Simulation summary

Sn2GeSi2C (#8) | r2SCAN (remark: doubtful: the cell and its end members may not have kept one structure) | alloy formation enthalpy from the Cm parent compounds Ge3Si2C and Sn3Si2C 51.67 meV/atom